DFT results

According to DFT (r2SCAN), La2RhZn16 (space group R3m) has an atomic volume of 16.2 Å^3/atom.
According to DFT (r2SCAN), LaCuPH (space group P4/nmm) has an atomic volume of 15.9 Å^3/atom.